DFT results

* BiIn4SnS8 [R3m, No. 160]: r²SCAN+rVV10 ħω_p 2.13 eV, root-mean-square Fermi velocity 5.14 ×10⁵ m/s, ρ·λ 57.1 ×10⁻¹⁶ Ω m², plasma frequency along the direction where it is lowest 1.75 eV, largest principal value of ωp 2.74 eV, ρλ along the most favorable axis 37.6 ×10⁻¹⁶ Ω m²
* Ni15PdZn4 [P4/mmm, No. 123]: DFT-r2SCAN ħω_p 4.11 eV, root-mean-square Fermi velocity 2.96 ×10⁵ m/s, ρ·λ 11.6 ×10⁻¹⁶ Ω m², plasma frequency along the direction where it is lowest 3.71 eV, largest principal value of ωp 4.29 eV, ρλ along the most favorable axis 10.3 ×10⁻¹⁶ Ω m²